We ran r2SCAN+D3(BJ) on NbBr$_{5}$ (I4/m) and found that its energy of formation is -1.13 eV per atom. In experiments on NbBr5 (phase not stated), the formation enthalpy is -556.4 kJ/mol, or -0.9611 eV/atom (298 K).
We ran r2SCAN on BaPb$_{3}$Al$_{2}$Nb$_{2}$O$_{12}$ (I4mm) and found that its energy of formation is -2.56 eV per atom.
When Hf$_{8}$Al$_{2}$C$_{3}$N$_{3}$ (P3m1) is calculated with PBE, the energy of formation is -1.18 eV per atom.
We ran r2SCAN on GeSc2S2Te2 (I-4m2) (remark: doubtful: it includes the strain energy of another functional's geometry) and found that its energy of formation is -1.12 eV per atom.
We ran PBEsol on B19 WIr and found that its energy of formation is -0.32 eV per atom.
We ran PBEsol on MnCoPtNi (Pmmm) and found that its energy of formation is -0.11 eV per atom.
When MgAl2TiO6 (P4/mmm) is calculated with PBEsol, the energy of formation is -2.48 eV per atom.
When NiInSn (Amm2) is calculated with PBEsol, the energy of formation is -0.08 eV per atom.
We ran rev-vdW-DF2 on B$_{2}$NP (P-6m2) and found that its energy of formation is 0.11 eV per atom.
When ScCu$_{2}$AlO$_{4}$ (P312) is calculated with PBE (remark: doubtful: it includes the strain energy of another functional's geometry), the energy of formation is -2.16 eV per atom.
When SbNbAs2Cl2 (P-6m2, hexagonal) is calculated with PBE+D3(BJ), the energy of formation is -0.23 eV per atom.
When CuZn$_{5}$O$_{6}$ (P3m1) is calculated with PBE, the energy of formation is -1.23 eV per atom.
When Sr2GaSbO6 (I4/m) is calculated with PBEsol, the energy of formation is -2.35 eV per atom.
We ran r2SCAN on SnGe4SSe4 (C2/m) (remark: doubtful: it includes the strain energy of another functional's geometry) and found that its energy of formation is -0.18 eV per atom.
When PtAgCu$_{2}$ (P2/m) is calculated with PBEsol, the energy of formation is 0.00 eV per atom.
We ran PBEsol on InSn (C222) and found that its energy of formation is 0.02 eV per atom.